Simulation summary

Pt(MeCp)Me3 adsorbed on hydroxylated monoclinic HfO2(-111), with 2.3 terminal OH, 2.3 bridging OH and 2.3 H2O per nm², molecularly adsorbed at 0.76 per nm² | r2SCAN+rVV10 | shortest bond from adsorbate C to surface Hf 3.03 Å | largest change in Pt-C bond length on adsorption 0.041 Å